First-principles data

## CsLiHgS₂ (I-4m2), lattice fixed to that of CsLiHgSe₂
r²SCAN results
calculated band gap Eg: 1.46 eV

## Zr₂N (I4₁/amd), biaxial ε∥ = +4.5%, (001) plane
WC results
average DOS within approximately ±0.2 eV of the Fermi level: 0.580 states/eV per atom

## Sr₂Zn₃NiSi₄N₂ (C222)
HSE results
calculated band gap Eg: 0.00 eV

## La7In (Fm-3m), +1.5% uniaxial strain along [110]
GGA-PBEsol results
density ρ: 7.085 g cm⁻³
average nearest-neighbor distance: 3.546 Å
shortest La–neighbor distance in the first coordination shell: 3.546 Å
longest center-to-vertex distance in the La coordination polyhedron: 3.603 Å
⟨ε⊥⟩: -0.392 %

## CuGa₇ (Fm-3m), lattice fixed to that of AgGa₇
r²SCAN results
lowest zone-center optical phonon frequency (negative if imaginary): -47.34 cm-1

## Zr₄SnPN₂ (P-6m2)
r²SCAN results
average DOS within approximately ±0.2 eV of the Fermi level: 0.323 states/eV per atom

## luzonite-type In₀.₂₅Ga₀.₇₅P (P-43m)
DFT-LDA results
remark: doubtful: it includes the strain energy of another functional's geometry
mixing energy relative to InP and GaP in the F-43m structure: 21.94 meV atom⁻¹

## IrRh₃In₄ (Im-3m)
GGA-PBEsol results
ΔEf: -0.33 eV per atom

## zinc-blende SiGe (F-43m), at 4.5 GPa
PET-OMAD-S (machine-learned potential) results
bulk modulus: 97 GPa

## Ca₂LaNbO₆ (I4/m)
TASK results
remark: doubtful
effective mass of electrons: 1.02 m₀

## IrAl₅ (I4/mcm)
r²SCAN results
ab-plane electron-phonon resistivity at 300 K: 54.08 μΩ cm
e-ph resistivity at 300 K (I ∥ c): 62.09 μΩ cm
λe-ph: 0.355
electron mean free path λ (300 K): 6.232 nm

## RbMg₄P₂Sb (P4/mmm), lattice fixed to that of RbMg₄P₂As
vdW-DF-C09 results
calculated band gap Eg: 0.80 eV

## ordered Rb₀.₅K₀.₅LiSe (P4mm), biaxial ε∥ = +3%, (110) plane
r²SCAN results
E(ε) − E(0): 7.263 meV atom⁻¹
mean in-plane stress (negative in compression): 1.403 GPa

## ordered Ga₀.₅Al₀.₅N (P3m1)
GW (G0W0 from PBE) results
calculated direct gap Eg,dir: 4.306 eV

## ordered Cd₀.₅Zn₀.₅Te (P-4m2)
MACE-MPA-0 (machine-learned potential) results
V/N: 33.1 Å³/atom

## Ti₃Ir₂AuGa₂Al (Amm2)
HSE results
ΔEf: -0.80 eV per atom

## Fe₄Ga₃ (I4/mmm)
MS-PBEl results
average DOS within approximately ±0.2 eV of the Fermi level: 0.498 states/eV per atom
electron spin polarization in an energy window around EF: -29.41 %
largest local magnetic moment (spin contribution): 2.573 Bohr magnetons

## CsDyS₂ (P6₃/mmc)
PET-OMat-S (machine-learned potential) results
remark: without LO-TO splitting
highest optical phonon frequency at Γ: 273 cm-1

## Cd7S2Se3Te2 (R3m)
PET-MAD-S 1.6+D3(BJ) (machine-learned potential) results
polycrystalline shear modulus in the Voigt-Reuss-Hill approximation: 15.03 GPa
aggregate Young's modulus Y (VRH): 40.93 GPa
elastic tensor component C11: 73.61 GPa
elastic tensor component C12: 38.37 GPa
elastic tensor component C13: 35.18 GPa
elastic tensor component C33: 80.07 GPa

## Mg2Zn3SSe4 (R3m), -0.8% biaxial strain in the (10-10) plane
TASK results
calculated band gap Eg: 3.19 eV

## V2Pt3Zn (P4/mmm)
SevenNet-l3i5 (machine-learned potential) results
elastic tensor component C44: 90.78 GPa
Poisson's ratio (Voigt–Reuss–Hill average): 0.348
vL (polycrystal): 4.576 km s⁻¹
isotropic aggregate VS: 2.212 km s⁻¹
Debye temperature derived from elastic moduli: 304.2 K

## Mg₂SnO₄ (Cmc2₁), external pressure of 5 GPa
HSE results
V/N: 10.3 Å³/atom

## Sr₄ZnO₅ (I4/mmm)
rigid-ion Morse (force field) results
bulk modulus: 79 GPa

## CaHe₂SnF₆ (Fm-3m)
r²SCAN results
remark: without LO-TO splitting
highest optical phonon frequency at Γ: 627 cm-1